{"formula": "atom of thallium dislodged from its site in an InSb lattice held at −1% strain", "xc": "PBEsol with the dimer method", "energy barrier to the displaced atom's return [eV]": 0.798}
{"formula": "atom of mercury dislodged from its site in an AlAs lattice held at −2.5% strain", "xc": "PBEsol with the dimer method", "energy barrier to the displaced atom's return [eV]": 0.0845}
{"formula": "atom of indium dislodged from its site in a GaP lattice held at +2% strain", "xc": "PBEsol with the dimer method", "energy barrier to the displaced atom's return [eV]": 0.187}
{"formula": "atom of zinc dislodged from its site in a GaP lattice held at −2% strain", "xc": "PBEsol with the dimer method", "energy barrier to the displaced atom's return [eV]": 0.324}
{"formula": "Tl knocked out of GaAs at +2% strain", "xc": "PBEsol with the dimer method", "energy barrier to the displaced atom's return [eV]": 0.103}
{"formula": "atom of cadmium dislodged from its site in an InP lattice held at −2.5% strain", "xc": "PBEsol with the dimer method", "energy barrier to the displaced atom's return [eV]": 0.516}